Task: estimate the HSE06+rVV10 on r2SCAN+rVV10 geometries result for one Mn atom on free-standing monolayer 1H-WS2 with one W vacancy (where it lands, in a periodic sheet of 80 atoms).
Answer: ε_HOMO relative to E_vac on the atom's side -5.53 eV and LUMO energy relative to the vacuum level on the atom's side -4.69 eV

Q: What does HSE06+rVV10 on r2SCAN+rVV10 geometries give for Pd single atom on defective free-standing 1H-MoSe2 monolayer with one missing Mo atom (adsorption configuration, supercell of 80 atoms excluding the adatom)?
A: The ε_HOMO relative to E_vac on the atom's side is -5.43 eV and the LUMO energy relative to the vacuum level on the atom's side is -4.41 eV.

Task: estimate the r2SCAN+rVV10 result for Pd adatom on a free-standing 1H-MoS2 monolayer with two neighbouring V_S2 column vacancies, top and bottom S missing in each (adsorption configuration, supercell of 77 atoms excluding the adatom).
Answer: ε_HOMO relative to E_vac on the atom's side -5.83 eV and LUMO energy relative to the vacuum level on the atom's side -5.06 eV

Task: estimate the r2SCAN+rVV10 result for one Pd adatom on freestanding monolayer h-BN with a ring vacancy of six atoms (adsorption configuration, supercell of 66 atoms excluding the adatom).
Answer: ε_HOMO relative to E_vac on the atom's side -5.19 eV and LUMO energy relative to the vacuum level on the atom's side -2.87 eV

Task: estimate the r2SCAN+rVV10 result for single Fe atom on free-standing monolayer 1H-MoSe2 with one Se of the top layer substituted by O (adsorbed from above, 81-atom sheet supercell).
Answer: ε_HOMO relative to E_vac on the atom's side -4.42 eV and LUMO energy relative to the vacuum level on the atom's side -4.04 eV

Task: estimate the r2SCAN+rVV10 result for single Ta atom on a suspended 1T-PtSe2 monolayer containing a single Pt vacancy (adsorbed from above, 47-atom sheet supercell).
Answer: ε_HOMO relative to E_vac on the atom's side -4.87 eV and LUMO energy relative to the vacuum level on the atom's side -4.50 eV

Q: What does r2SCAN+rVV10 give for isolated In atom on free-standing monolayer 1H-MoS2 with one Re-for-Mo substitution (adsorption configuration, supercell of 81 atoms excluding the adatom)?
A: The ε_HOMO relative to E_vac on the atom's side is -4.40 eV and the LUMO energy relative to the vacuum level on the atom's side is -4.00 eV.

Q: What does r2SCAN+rVV10 give for isolated Na atom on free-standing monolayer 1H-MoS2 with one Re-for-Mo substitution (adsorption configuration, supercell of 81 atoms excluding the adatom)?
A: The ε_HOMO relative to E_vac on the atom's side is -3.89 eV and the LUMO energy relative to the vacuum level on the atom's side is -3.59 eV.

Task: estimate the HSE06+rVV10 on r2SCAN+rVV10 geometries result for one Sn atom on free-standing monolayer 1H-MoSe2 with two Se vacancies, one in each face and as close as they can be (where it lands, in a periodic sheet of 79 atoms).
Answer: ε_HOMO relative to E_vac on the atom's side -5.37 eV and LUMO energy relative to the vacuum level on the atom's side -4.37 eV

Task: estimate the HSE06+rVV10 on r2SCAN+rVV10 geometries result for one Pt atom on free-standing monolayer 1H-MoS2 with one S vacancy in the upper face, at 6% biaxial tension (where it lands from above, in a periodic sheet of 80 atoms).
Answer: ε_HOMO relative to E_vac on the atom's side -5.99 eV and LUMO energy relative to the vacuum level on the atom's side -5.16 eV

Task: estimate the HSE06+rVV10 on r2SCAN+rVV10 geometries result for Mg adatom on a free-standing 1H-MoSe2 monolayer with two neighbouring V_Se2 column vacancies, top and bottom Se missing in each (adsorption configuration, supercell of 77 atoms excluding the adatom).
Answer: ε_HOMO relative to E_vac on the atom's side -5.37 eV and LUMO energy relative to the vacuum level on the atom's side -4.41 eV

Q: What does HSE06+rVV10 on r2SCAN+rVV10 geometries give for single Cu atom on S-deficient freestanding monolayer 1T-HfS2, with a closest pair of S atoms removed from the top and bottom surfaces (adsorption configuration, supercell of 46 atoms excluding the adatom)?
A: The ε_HOMO relative to E_vac on the atom's side is -5.05 eV and the LUMO energy relative to the vacuum level on the atom's side is -4.77 eV.